Nb2PdTe6 (C2/m) by r²SCAN+rVV10 -> computed energy band gap 0.00 eV
BaHfCuAs3 (No. 63) by r2SCAN meta-GGA -> ε2^inter(0.5 eV) 4.9, ε2^inter(0.75 eV) 7.4, ε2^inter(1 eV) 9.5, ε2^inter(1.25 eV) 17, ε2^inter(1.5 eV) 19, ε2^inter(2 eV) 8.6